| formula | space group | system | functional | remark | result |
|---|---|---|---|---|---|
| FeSi-type osmium monosilicide | P2_13 | - | WC | - | absorption edge at α = 10 μm⁻¹ 1.073 eV; reflectance (589 nm) 44.63 %; real refractive index (589 nm) 4.266; k at 589 nm 1.758; real refractive index (193 nm) 3.240; k at 193 nm 2.334 |
| Mo4Ta5 | P-3m1 | substitutional Hf on the Ta site (HfTa) (site 3 of 3), 1 out of 20 | optB88-vdW | doubtful: it includes the strain energy of another functional's geometry | energy of substitution 0.46 eV |